- Si-site Al at the coincidence heterointerface of CoSi2(111) (Si termination) with TaN(0001) (WC prototype, Ta termination), most compressed Si site, solute density 1/0.86 nm⁻², coincidence cell 7:12, twist 10.9°, ε(TaN) = -2.2%, -2.2%: DFT (r2SCAN) (remark: not checked against measurements; an idealized interface, with no sites tried inside the TaN) impurity segregation energy with respect to a substitutional lattice site in bulk CoSi2 (negative if bound) 0.37 eV